First-principles data

CoAsS (P213); r2SCAN; largest electro-optic tensor element r_ij 0.18 pm/V; max. electro-optic FOM (n³r) 15.0 pm/V; maximum electro-optic figure of merit n³r/ε (ε along the field) 0.65 pm/V; refractive index (RI) 4.336
KIO2F2 (Pca21); r2SCAN; largest electro-optic tensor element r_ij 6.93 pm/V; max. electro-optic FOM (n³r) 29.7 pm/V; maximum electro-optic figure of merit n³r/ε (ε along the field) 5.38 pm/V
Mg3Ga2S6 (R3); r2SCAN; largest electro-optic tensor element r_ij 2.41 pm/V; max. electro-optic FOM (n³r) 22.2 pm/V; maximum electro-optic figure of merit n³r/ε (ε along the field) 3.01 pm/V
wurtz-stannite Li2CdSiS4; r2SCAN; largest electro-optic tensor element r_ij 1.45 pm/V; max. electro-optic FOM (n³r) 13.4 pm/V; maximum electro-optic figure of merit n³r/ε (ε along the field) 1.78 pm/V
CaAlAsO (P6_3mc); r2SCAN; largest electro-optic tensor element r_ij 1.49 pm/V; max. electro-optic FOM (n³r) 23.8 pm/V; maximum electro-optic figure of merit n³r/ε (ε along the field) 2.22 pm/V
wurtzite-stannite copper zinc silicon selenide; r2SCAN; largest electro-optic tensor element r_ij 2.94 pm/V; max. electro-optic FOM (n³r) 69.8 pm/V; maximum electro-optic figure of merit n³r/ε (ε along the field) 6.72 pm/V
BaMo2O5(SeO3)2 (Cmc21); r2SCAN; largest electro-optic tensor element r_ij 12.0 pm/V; max. electro-optic FOM (n³r) 81.8 pm/V; maximum electro-optic figure of merit n³r/ε (ε along the field) 7.38 pm/V
Ca2YSbO6 (R3); r2SCAN; largest electro-optic tensor element r_ij 2.32 pm/V; max. electro-optic FOM (n³r) 15.7 pm/V; maximum electro-optic figure of merit n³r/ε (ε along the field) 0.97 pm/V